{"compound": "bare Ru(0001)", "system": "(diisopropylamino)silane adsorbed, 1.01 nm² cell", "method": "transition-state theory on optB88-vdW//r2SCAN+rVV10", "remark": "not checked against measurements; a lower, reacted state exists", "Arrhenius activation energy of molecular desorption (250 °C) [eV]": 0.94, "log10 of the rate constant of molecular desorption in s⁻¹ (150 °C)": 6.8, "log10 of the rate constant of molecular desorption in s⁻¹ (250 °C)": 9.0, "log10 of the rate constant of molecular desorption in s⁻¹ (350 °C)": 10.4, "log10 of the rate constant of molecular desorption in s⁻¹ (450 °C)": 11.4}
{"compound": "gallium(III) arsenide (GaAs)", "system": "point defect Al(i), +3 charge state, excluding phonon scattering by free carriers", "method": "PBEsol (partly with r2SCAN force constants) + T-matrix and Boltzmann transport", "remark": "the same calculation in r2SCAN missed its lab check on dopants that give free carriers; the defect's scattering is probably a little low", "lattice thermal conductivity at 300 K (1e17 defects/cm³) [W/(m K)]": 35.9, "lattice thermal conductivity at 300 K (1e18 defects/cm³) [W/(m K)]": 35.6, "lattice thermal conductivity at 300 K (1e19 defects/cm³) [W/(m K)]": 32.8, "lattice thermal conductivity at 300 K (1e20 defects/cm³) [W/(m K)]": 22.3, "lattice thermal conductivity at 300 K (1e21 defects/cm³) [W/(m K)]": 11.1}
{"compound": "In2O3 in the amorphous phase", "system": "O atom (bonded to 3 In; to 4 In without the defect; 1.86 Å from the defect) at an O vacancy (charge +2; the missing O was bonded to 4 In; nearest metals In at 2.1 Å, In at 2.2 Å, In at 2.3 Å, In at 2.7 Å and In at 3.5 Å)", "method": "HSE06 on r2SCAN geometries", "remark": "such values missed their lab check; a learned potential made the glass; the structure isn't a minimum in HSE06; includes a lasting rearrangement of the glass", "quadrupole coupling C_Q of ¹⁷O [MHz]": 6.72}
{"compound": "the gas-phase dissociation SnH3(SMe) → SnH2(SMe) + H", "method": "ωB97M-V//ωB97X-D3(BJ)", "remark": "not checked against measurements", "bond dissociation energy at 0 K [eV]": 3.09}
{"compound": "the gas-phase reaction W(C6H6)2 → W(cyclo[CCHCHCHCHCH])(C6H6) + H", "method": "ωB97M-V//PBE0-D3(BJ) in PySCF", "remark": "not checked against measurements", "reaction enthalpy at 298 K [kJ/mol]": 400.8}
{"compound": "Si(110):H (1 H per top Si)", "system": "etch step (*Si)(*SiH)2SiH + F2(g) → (*SiH)2SiHF + *SiF (F2 breaking the Si-Si back bond), supercell cross-section 1.25 nm²", "method": "r2SCAN+rVV10", "change in the cell's outward dipole (after the step, with any gaseous product gone, from the surface before the step) [e Å]": -0.17}
{"compound": "dissociation of adsorbed CH2CHCH2 into adsorbed CH2CCH2 and H on Mo(321)", "method": "RPBE//rev-vdW-DF2", "remark": "not checked against measurements", "reaction energy (each species adsorbed separately) [eV]": 0.24}
{"compound": "a free-standing (0001) film of 8 cation layers cut from α (corundum, R-3c) Al2O3", "system": "indexed on a 4.8 × 4.8 × 13.0 Å cell, with 1 × (O replaced by 2 Cl) on each face per 20 Å² cell", "method": "r2SCAN+rVV10", "remark": "not checked against measurements", "mean bond length in cation layer 1 (counted from the surface, mean of both faces) [Å]": 1.935, "mean bond length in cation layer 2 (counted from the surface, mean of both faces) [Å]": 1.896, "mean bond length in cation layer 3 (counted from the surface, mean of both faces) [Å]": 1.897, "mean bond length in cation layer 4 (counted from the surface, mean of both faces) [Å]": 1.898}
{"compound": "diffusion of the Ti self-interstitial along the (131) twin boundary in C54 TiSi2", "system": "a < b < c", "method": "DFT-PBEsol", "remark": "not checked against measurements; a path might leave an antisite behind; may depend on the cell's width", "migration barrier (in the plane, perpendicular to [10-1]) [eV]": 1.95, "migration barrier in the easiest direction minus the bulk's [eV]": 0.53, "migration barrier in the easiest direction minus the bulk's, plus the segregation energy [eV]": -0.62}
{"compound": "reaction Ir(EtCp)(chd)* → Ir(cyclo[C(CHCH3)CHCHCHCH])(chd)* + H* on Ir(211) precovered with 7.7 O per nm²", "system": "1.82 nm² cell, chd: 1,3-cyclohexadiene", "method": "optB88-vdW//rev-vdW-DF2", "remark": "the same calculation in rev-vdW-DF2 missed its lab check on clean surfaces' barriers; DFT didn't follow the whole path", "activation barrier from the adsorbed reactant [eV]": 1.03, "energy of the transition state relative to the gas-phase reactant [eV]": -1.16}
{"compound": "Cu(hfac) adsorbed on Al-terminated θ-CuAl2(001)", "system": "hfac: hexafluoroacetylacetonate", "method": "r2SCAN+rVV10//rev-vdW-DF2", "remark": "the same calculation in rev-vdW-DF2 missed its lab check", "formation energy (against Cu(s), H2O(g), CH4(g), HF(g) and H2(g)) [eV]": 7.50}
{"compound": "SiN(CH3)2 adsorbed on Mo/Si-terminated tetragonal MoSi2(110)", "method": "RPBE//rev-vdW-DF2", "remark": "the same calculation in rev-vdW-DF2 missed its lab check", "formation energy (against CH4(g), NH3(g), SiH4(g) and H2(g)) [eV]": 2.00}
{"compound": "aluminium arsenide (AlAs)", "system": "point defect Gd(Al)", "method": "DFT-r2SCAN", "remark": "this charge state isn't settled", "Bader charge of the Gd atom (defect charge 0) [e]": 1.65}
{"compound": "bare Al(111)", "system": "F atom (in CF; bonded to C) of reacted CF2 (split into CF (on Al) and F (on Al)), coverage 0.91 per nm²", "method": "PBEsol ΔSCF on r2SCAN+rVV10 geometries", "remark": "its lab check passed, but had no case like this; other products may be lower", "core-level F 1s binding energy (from the Fermi level, calibrated to one measured line) [eV]": 685.22}
{"compound": "gas-phase reaction Mo(N(CH3)2)4 → Mo(CH3NCH2)(N(CH3)2)2 + HN(CH3)2", "method": "CCSD(T)//PBE0-D3(BJ)", "remark": "not checked against measurements", "reaction enthalpy at 298 K [kJ/mol]": 157.1}
{"compound": "hydrogen interstitial (H_i) in amorphous In-Ga oxide with In:Ga = 3:1", "system": "EF at CBM, ½H2 as reference state, 180-atom structure no. 2", "method": "DFT-HSE06", "remark": "a learned potential made the glass; the activation energy is too high, to judge by measurements", "lowest formation energy plus long-range migration barrier (charge +1) [eV]": -0.14}
{"compound": "adsorbed H atom adjacent to vanadium substituting for Mo in an isolated 2H-MoS2 monolayer", "method": "dielectric-dependent range-separated hybrid r2SCAN", "remark": "such values missed their lab check", "transition level above valence band (+1/0) [eV]": 0.14, "transition level below conduction band (+1/0) [eV]": 2.61, "transition level relative to the vacuum level (+1/0) [eV]": -6.52, "transition level above valence band (0/-1) [eV]": 2.54, "transition level below conduction band (0/-1) [eV]": 0.22, "transition level relative to the vacuum level (0/-1) [eV]": -4.12}
{"compound": "OH-terminated amorphous InGaZnO4 (6.9 OH nm⁻²)", "system": "C atom (in a molecule with no bond to the surface; bonded to 3 H and C; one of 2 alike) of intact adsorbed Ru(EtCp)2, surface coverage 0.86 nm⁻²", "method": "r2SCAN ΔSCF on r2SCAN+rVV10 geometries", "remark": "not checked against measurements; one small patch, and a learned potential made the glass; the surface is metastable, as it has a lower form", "core-level C 1s binding-energy shift (relative to C bonded to 3 H and C in gaseous Ru(EtCp)2) [eV]": -0.72, "initial-state part of the C 1s shift (relative to C bonded to 3 H and C in gaseous Ru(EtCp)2) [eV]": 0.37, "final-state (screening) part of the C 1s shift (relative to C bonded to 3 H and C in gaseous Ru(EtCp)2) [eV]": -1.09}
{"compound": "*CO2 → *CO + *O on NbSi2(10-12) (Si-terminated)", "method": "rev-vdW-DF2", "O-C distance in the transition state (breaking bond) [Å]": 1.84, "magnitude of the transition state's imaginary frequency (rigid slab) [cm-1]": 262, "net Bader charge on the adsorbate in the transition state [e]": -2.01, "zero-point correction to the forward barrier [eV]": -0.05}
{"compound": "gas-phase dissociation Ta(SiCl3)Cl4⁻ (rearranged) → Ta(SiCl3)Cl3⁻ + Cl", "method": "ωB97M-V//ωB97X-D3(BJ)", "remark": "not checked against measurements", "dissociation energy at 0 K [eV]": 4.00}
{"compound": "single H atom on freestanding pristine hexagonal 2L-SiO2", "system": "at the TS for diffusion through the layer", "method": "HSE06-D3(BJ) on r2SCAN+rVV10 geometries", "net spin moment [μB]": 1, "theoretical gap between the filled and empty levels at Γ (in a periodic sheet of 84 atoms) [eV]": 6.07}
{"compound": "4H-carborundum", "system": "point defect Cu(Si), 4H polytype, charge -1, spin 1, on the hexagonal site of Si, about C3v symmetry, nucleus: Si with 4 C at 1.84 to 1.90 Å, 3.14 Å from the atom with the most spin, mean of 3 alike", "method": "DD-PBE0 on HSE06 geometries", "remark": "not fully relaxed", "net spin on the atom (in its Voronoi cell) [electrons]": 0.003}
{"compound": "platinum monosilicide (PtSi)", "space_group": "Pnma", "system": "randomly located platinum vacancy defects (V_Pt), 3.0 defects per 100 lattice sites, i.e. 6% of the Pt sublattice", "method": "DFT-PBEsol", "remark": "the perfect host distorts too", "density of states at the Fermi level [states/(eV atom)]": 0.23}
{"compound": "O-deficient, La-doped monoclinic Hf0.75Zr0.25O2 (P21/c), 12.5% of cation sites holding La and 3.12% of O sites empty for charge neutrality", "system": "fully relaxed Hf21Zr7La4O62 supercell, one special quasi-random structure", "method": "DFT-HSE06", "remark": "not checked against measurements", "theoretical band gap (counting any defect levels) [eV]": 5.2}
{"compound": "amorphous InGaZnO_x (In/Ga/Zn molar ratio 1/1/2)", "system": "Ga atom (neighbours O at 1.81, 1.88 and 1.88 Å; H at 1.56 Å; nearest metal Zn at 2.71 Å; 1.56 Å from the defect) at interstitial H (charge -1; as H on metal; nearest metals Ga at 1.6 Å, Zn at 1.9 Å, Zn at 2.3 Å, In at 3.0 Å and Zn at 3.2 Å)", "method": "DFT-r2SCAN", "remark": "such values missed their lab check; a learned potential made the glass; usually not the lowest form at this charge; includes a lasting rearrangement of the glass", "quadrupole coupling C_Q of ⁷¹Ga [MHz]": -17.3, "field-gradient asymmetry η": 0.72}
{"compound": "the gas-phase dissociation In(NH2)⁺ → In⁺ + NH2", "method": "ωB97M-V//ωB97X-D3(BJ)", "remark": "not checked against measurements", "dissociation energy at 0 K [eV]": 0.90}
{"compound": "gas-phase dissociative electron attachment e⁻ + B(NMe2) → B + NMe2⁻", "method": "B2GP-PLYP-D3(BJ)//ωB97X-D3(BJ)", "remark": "not checked against measurements", "thermochemical threshold energy at 0 K [eV]": 4.68}
{"compound": "amorphous C96H54 (a-C:H, [H] = 36 at.%)", "system": "reaction C=C + HF → C(F)-CH of one molecule with one C=C bond, at one 1.37 Å bond picked for a low product, with the attacked C bonded to 1 H and 2 C, and the double bond's other C to 3 C at angles of 108° and 127° to the bond", "method": "rev-vdW-DF2 on r2SCAN+rVV10 geometries", "remark": "the same calculation in r2SCAN+rVV10 missed its lab check on reaction energies; the glass is a bond-switching model", "reaction energy (from the free gas and the empty glass, negative if favourable) [eV]": -1.16}
{"compound": "a free-standing (011) film of 8 cation layers cut from monoclinic (P21/c) HfO2", "system": "bare", "method": "r2SCAN+rVV10", "remark": "not checked against measurements; the k-mesh can miss a band edge", "electron affinity (from the bulk band edge, mean of both faces) [eV]": 1.81}
{"compound": "monoclinic P21/c Hf0.5Zr0.5O2 doped with 18.8% Si on the cation sites", "system": "fully relaxed Hf13Zr13Si6O64 supercell, one special quasi-random structure", "method": "DFT-HSE06", "remark": "not checked against measurements", "mean optical permittivity": 4.17}
{"compound": "amorphous InGaZnO_x (In/Ga/Zn molar ratio 5/1/6)", "system": "In atom (bonded to 5 O at 2.09 to 2.22 Å), pristine structure from quench run 2", "method": "r2SCAN with semicore states", "remark": "such values missed their lab check, which had only other elements; a learned potential made the glass; the sign means little, as η is near 1", "quadrupole coupling C_Q of ¹¹⁵In [MHz]": 161}
{"compound": "α-cristobalite SiO2(101) with 4.9 single silanols per nm²", "system": "band of the antisymmetric C-H stretch of CH3 bonded to N (the highest in wavenumber of 3 such; one mode per cell) at the reacting site after the step O-H* + Hf(NEtMe)4 → O-Hf(NEtMe)3* + HNEtMe, 1.6 nm² cell", "method": "r2SCAN+rVV10", "remark": "such values missed their lab check in r2SCAN+rVV10; the product may have lower forms", "harmonic wavenumber [cm-1]": 3126, "anharmonic wavenumber (Morse estimate) [cm-1]": 2993, "harmonic wavenumber with D in place of H [cm-1]": 2309}